Compound  Symmetry  Functional  Calculated band gap [eV]
FeTi4S4  I4/m  DFT (r2SCAN)  0.00
SrGaPO  P3m1  hybrid DFT (HSE06)  2.61
ZnAu2Hf  P4/mmm  DFT (r2SCAN)  0.00
GaLa2Ca  P4mm  hybrid DFT (HSE06)  0.00